DFT results

When Ba2Bi2O2Te3 in No. 12 is calculated with SevenNet-0 (machine-learned potential), the shear modulus (Hill average) is 12.08 GPa, the Young's modulus (Hill average) is 31.31 GPa, the Poisson's ratio (Hill average) is 0.296, the longitudinal speed of sound in a polycrystal is 2.532 km/s, the transverse speed of sound in a polycrystal is 1.363 km/s and the elastic Debye temperature is 143.6 K.
We ran r²SCAN on K6H4ClF in No. 12 and found that its shear modulus (Hill average) is 11.11 GPa, its Young's modulus (Hill average) is 27.23 GPa, its energy of mixing from K3H2F and K3H2Cl in the P-3m1 structure is 14.69 meV/atom, its Poisson's ratio (Hill average) is 0.225, its longitudinal speed of sound in a polycrystal is 4.261 km/s and its transverse speed of sound in a polycrystal is 2.538 km/s.
We ran MACE-MPA-0 (machine-learned potential) on the Ru-Cu-Al compound Ru2Cu3Al5 in No. 12 and found that its shear modulus (Hill average) is 66.45 GPa, its Young's modulus (Hill average) is 169.8 GPa, its highest zone-centre vibration of the computed cell is 338.4 cm⁻¹, its Poisson's ratio (Hill average) is 0.278, its longitudinal speed of sound in a polycrystal is 5.950 km/s and its transverse speed of sound in a polycrystal is 3.302 km/s.
When potassium indium fluoride (KIn2F7) in No. 65 is calculated with PBEsol, the shear modulus (Hill average) is 24.11 GPa, the Young's modulus (Hill average) is 65.54 GPa, the highest zone-centre vibration of the computed cell is 561.6 cm⁻¹, the Poisson's ratio (Hill average) is 0.359, the longitudinal speed of sound in a polycrystal is 4.973 km/s and the transverse speed of sound in a polycrystal is 2.332 km/s.
We ran PET-MAD-S 1.6+D3(BJ) (machine-learned potential) on CuInSnTeSe3 in P1 and found that its shear modulus (Hill average) is 17.84 GPa, its Young's modulus (Hill average) is 45.74 GPa, its highest zone-centre vibration of the computed cell is 221.5 cm⁻¹, its energy of mixing from CuInSnTe4 and CuInSnSe4 in the I-4 structure is 6.635 meV/atom, its Poisson's ratio (Hill average) is 0.282 and its longitudinal speed of sound in a polycrystal is 3.218 km/s.
When yttrium tin nitride (Y2SnN) in No. 166 is calculated with MACE-MPA-0 (machine-learned potential), the shear modulus (Hill average) is 45.10 GPa, the Young's modulus (Hill average) is 112.7 GPa, the elastic constant C11 is 132.0 GPa, the elastic constant C12 is 44.01 GPa, the elastic constant C13 is 40.23 GPa and the elastic constant C33 is 163.1 GPa.
We ran PET-MAD-S 1.6+D3(BJ) (machine-learned potential) on CdHg2SSe2 in Cmc21 and found that its shear modulus (Hill average) is 12.77 GPa, its Young's modulus (Hill average) is 35.44 GPa, its Poisson's ratio (Hill average) is 0.387, its longitudinal speed of sound in a polycrystal is 3.146 km/s, its transverse speed of sound in a polycrystal is 1.349 km/s and its elastic Debye temperature is 149.9 K.
We ran PBEsol on lithium copper tantalum telluride (Li2CuTaTe4) in No. 111 and found that its shear modulus (Hill average) is 5.10 GPa, its Young's modulus (Hill average) is 13.39 GPa, its elastic constant C11 is 23.72 GPa, its elastic constant C12 is 1.78 GPa, its elastic constant C13 is 4.48 GPa and its elastic constant C33 is 42.89 GPa.
We ran MACE-MPA-0 (machine-learned potential) on CaLa5 in P4/mmm and found that its shear modulus (Hill average) is 17.18 GPa, its Young's modulus (Hill average) is 41.81 GPa, its elastic constant C11 is 50.61 GPa, its elastic constant C12 is 3.62 GPa, its elastic constant C13 is 18.37 GPa and its elastic constant C33 is 39.84 GPa.
We ran SevenNet-l3i5 (machine-learned potential) on strontium lanthanum yttrium oxide (Sr2LaYO8) in No. 8 and found that its shear modulus (Hill average) is 25.44 GPa, its Young's modulus (Hill average) is 67.12 GPa, its highest zone-centre vibration of the computed cell is 1017 cm⁻¹, its energy of mixing from SrLaO4 and SrYO4 in the C2/m structure is 2.520 meV/atom, its Poisson's ratio (Hill average) is 0.319 and its longitudinal speed of sound in a polycrystal is 4.570 km/s.
When Cd2Zn6Se5STe2 in No. 8 is calculated with Stillinger-Weber (force field), the shear modulus (Hill average) is 31.22 GPa, the Young's modulus (Hill average) is 81.23 GPa, the highest zone-centre vibration of the computed cell is 408.9 cm⁻¹, the energy of mixing from CdZn3Se3Te and CdZn3S3Te in the Imm2 structure is 0.392 meV/atom, the Poisson's ratio (Hill average) is 0.301 and the longitudinal speed of sound in a polycrystal is 4.512 km/s.
When Sc4Ga2Ge3O15 in Cc is calculated with MACE-MPA-0 (machine-learned potential), the shear modulus (Hill average) is 58.83 GPa, the Young's modulus (Hill average) is 154.2 GPa, the highest zone-centre vibration of the computed cell is 793.5 cm⁻¹, the energy of mixing from Sc2GeO5 and Ga2GeO5 in the C2/c structure is 15.07 meV/atom, the Poisson's ratio (Hill average) is 0.311 and the longitudinal speed of sound in a polycrystal is 7.071 km/s.
We ran PET-MAD-S 1.6 (machine-learned potential) on Be3CuSe2Te2 in No. 5 and found that its shear modulus (Hill average) is 30.59 GPa, its Young's modulus (Hill average) is 78.57 GPa, its highest zone-centre vibration of the computed cell is 511.3 cm⁻¹, its energy of mixing from Be2SeTe and Cu2SeTe in the I-42d structure is 33.69 meV/atom, its Poisson's ratio (Hill average) is 0.284 and its longitudinal speed of sound in a polycrystal is 4.459 km/s.
We ran PBEsol on RbAuSeS2 in No. 15 and found that its shear modulus (Hill average) is 7.59 GPa, its Young's modulus (Hill average) is 19.55 GPa, its Poisson's ratio (Hill average) is 0.289, its longitudinal speed of sound in a polycrystal is 2.205 km/s and its transverse speed of sound in a polycrystal is 1.202 km/s.
When the Hf-Co-Al compound HfCoAl in No. 189 is calculated with PET-OMat-S (machine-learned potential), the shear modulus (Hill average) is 68.48 GPa, the Young's modulus (Hill average) is 177.6 GPa, the elastic constant C11 is 221.4 GPa, the elastic constant C12 is 94.06 GPa, the elastic constant C13 is 121.3 GPa and the elastic constant C33 is 196.7 GPa.
When Pb3STe2 in No. 12 is calculated with MACE-MPA-0 (machine-learned potential), the shear modulus (Hill average) is 21.28 GPa, the Young's modulus (Hill average) is 54.34 GPa, the Poisson's ratio (Hill average) is 0.277, the longitudinal speed of sound in a polycrystal is 2.991 km/s, the transverse speed of sound in a polycrystal is 1.662 km/s and the elastic Debye temperature is 172.4 K.